an isolated pair of neutral H and K atoms (lowest electronic state found, relative to the separate atoms) was studied in scalar-relativistic Hartree-Fock (remark: not checked against measurements), where its interaction energy (0.25 Å apart) equals 337.1 eV, its interaction energy (0.3 Å apart) equals 240.8 eV, its interaction energy (0.35 Å apart) equals 176.1 eV, its interaction energy (0.4 Å apart) equals 130.4 eV, its interaction energy (0.45 Å apart) equals 97.62 eV and its interaction energy (0.5 Å apart) equals 73.89 eV.

a two-atom system of uncharged Mn and Rh in free space (lowest state found, E(AB) − E(A) − E(B)) was studied in scalar-relativistic Hartree-Fock (remark: not checked against measurements), where its interaction energy (0.25 Å apart) equals 11420.1 eV, its interaction energy (0.3 Å apart) equals 7370.1 eV, its interaction energy (0.35 Å apart) equals 4946.0 eV, its interaction energy (0.4 Å apart) equals 3447.7 eV, its interaction energy (0.45 Å apart) equals 2466.7 eV and its interaction energy (0.5 Å apart) equals 1813.1 eV.

Within scalar-relativistic LDA, a two-atom system of uncharged Be and Rh in free space (lowest state found, E(AB) − E(A) − E(B)) (remark: not checked against measurements) is found to have an interaction energy (0.4 Å apart) of 727.2 eV, an interaction energy (0.45 Å apart) of 521.3 eV, an interaction energy (0.5 Å apart) of 382.8 eV, an interaction energy (0.6 Å apart) of 217.8 eV, an interaction energy (0.7 Å apart) of 127.9 eV and an interaction energy (0.8 Å apart) of 74.81 eV.

a two-atom system of uncharged Sn and Re in free space (lowest state found, E(AB) − E(A) − E(B)) was studied in scalar-relativistic Hartree-Fock (remark: not checked against measurements; lacks spin-orbit coupling, which matters here), where its interaction energy (1.1 Å apart) equals 192.1 eV, its interaction energy (1.2 Å apart) equals 127.9 eV, its interaction energy (1.3 Å apart) equals 86.28 eV, its interaction energy (1.4 Å apart) equals 59.08 eV, its interaction energy (1.5 Å apart) equals 40.14 eV and its interaction energy (1.6 Å apart) equals 27.02 eV.